Na2SVO4F3 (P-1), neutral O vacancy (site 1 of 4), 44 atoms/cell; CAM-B3LYP; calculated ε(lowest unoccupied) − ε(highest occupied) 6.804 eV; net spin magnetization integrated over the cell 8 Bohr magnetons; highest spin magnetic moment among all atomic sites 1.639 Bohr magnetons